Calculations on GaAl$_2$PAs$_2$ [I$\bar{4}$m2, #119] (+2% biaxial strain in the (001) plane) with PET-OMAD-S (machine-learned potential) yield a volume of 22 Å³/atom.